compound & symmetry & method & result \\
\hline
NbNiSn & F-43m & r2SCAN meta-GGA & D(E) averaged from about 0.2 eV below to about 0.2 eV above EF 1.153 states/eV per atom; average Fermi velocity 2.393 10⁵ m/s \\
Na2YScSe3S & Pm & DFT (PBEsol) & average high-frequency dielectric constant 6.552; orientationally averaged refractive index in the long-wavelength limit 2.560 \\
Sr4Sn2TeSe5 & C2/m & r2SCAN meta-GGA & theoretical density 4.927 g/cc; average nearest-neighbor distance ⟨dNN⟩ 3.041 angstrom; unit-cell edge length a 23.04 angstrom; unit-cell edge length b 4.445 angstrom; c 7.758 angstrom; β angle of the conventional unit cell 109.6 ° \\
FeCu4S4 & I-42m & PET-OMat-S (machine-learned potential) & C44 28.56 GPa; Poisson's ratio (Hill) 0.343; longitudinal sound speed in the polycrystalline material 4.776 km/s; transverse elastic wave velocity in the polycrystal 2.336 km/s; Debye characteristic temperature from elastic data 305.5 K \\